[PBEsol on HSE06 geometries] 4H-CSi, substitutional Ni impurity at the Si site (NiSi), 4H polytype, charge 0, spin 1, on the hexagonal site of Si, about Cs symmetry: net unpaired spin on all carbon atoms combined = 0.90 electrons, net unpaired spin on all nickel atoms combined = 0.89 electrons, net unpaired spin on all silicon atoms combined = 0.21 electrons